Calculated properties

When the short-circuited W(110)/Pca2_1-Hf0.5Zr0.5O2(001)/W(110) heterostructure (8 cation planes thick, ordered alloy, bcc W strained to fit the film, abrupt single-domain model, polarization counted from cubic fluorite, with 1/2 O added and 1/2 H added for each outermost cation at its top interface, at the top electrode) is calculated with TASK on r2SCAN+rVV10 geometries (remark: the same calculation in r2SCAN+rVV10 missed its lab check; includes any change in the interface's bonding), the change in electron Schottky barrier height on polarization reversal (P away from minus toward the electrode) is 0.09 eV.
When a shorted capacitor of polar (Pca21) Hf0.5Zr0.5O2 (111) between Ru(0001) electrodes (6 cation planes thick, ordered alloy, hcp Ru strained to fit the film, abrupt single-domain model, polarization counted from cubic fluorite, with 1/2 O added for each outermost cation at its top interface, at the top electrode) is calculated with PBEsol on r2SCAN+rVV10 geometries (remark: the same calculation in r2SCAN+rVV10 missed its lab check; includes any change in the interface's bonding), the change in electron Schottky barrier height on polarization reversal (P away from minus toward the electrode) is -0.12 eV.
When a shorted capacitor of tetragonal (P4mm) PbTiO3 (001) between Pt(001) electrodes (17 cation planes thick, ending in PbO, at -1% biaxial strain, fcc Pt strained to fit the film, abrupt single-domain model) is calculated with PBEsol with a finer k-mesh on r2SCAN+rVV10 geometries (remark: the same calculation in r2SCAN+rVV10 missed its lab check; includes any change in the interface's bonding), the change in electron Schottky barrier height on polarization reversal (P away from minus toward the electrode) is 0.40 eV.
When the short-circuited Mo(110)/Pca2_1-Hf0.5Zr0.5O2(001)/Mo(110) heterostructure (8 cation planes thick, ordered alloy, bcc Mo strained to fit the film, abrupt single-domain model, polarization counted from cubic fluorite, with Nb in place of all the outermost cations and 1/2 O added for each outermost cation at its top interface, at the bottom electrode) is calculated with RPBE on r2SCAN+rVV10 geometries (remark: the same calculation in r2SCAN+rVV10 missed its lab check; includes any change in the interface's bonding), the change in electron Schottky barrier height on polarization reversal (P away from minus toward the electrode) is 0.19 eV.
When a shorted capacitor of polar (Pca21) Hf0.5Zr0.5O2 (001) between Ti-ended TiN(111) electrodes (8 cation planes thick, ordered alloy, rock-salt TiN strained to fit the film, abrupt single-domain model, polarization counted from cubic fluorite, with 1/6 O added for each outermost cation at its top interface, at the top electrode) is calculated with TASK on r2SCAN+rVV10 geometries (remark: the same calculation in r2SCAN+rVV10 missed its lab check; sensitive to spin; includes any change in the interface's bonding), the change in electron Schottky barrier height on polarization reversal (P away from minus toward the electrode) is -0.01 eV.